crystal; space group; functional; result
Hg₃VSe₂F₆; No. 12; r²SCAN+U+rVV10; "V-projected spin moment magnitude from a calculation with spin-orbit coupling 0.79 Bohr magnetons; net spin magnetisation including spin-orbit coupling 1.00 μB per formula unit"
Fe₃Co₂Pt₄; No. 12; r²SCAN; "Co-projected spin moment magnitude from a calculation with spin-orbit coupling 2.05 Bohr magnetons; Pt-projected spin moment magnitude from a calculation with spin-orbit coupling 0.36 Bohr magnetons; net spin magnetisation including spin-orbit coupling 14.55 μB per formula unit"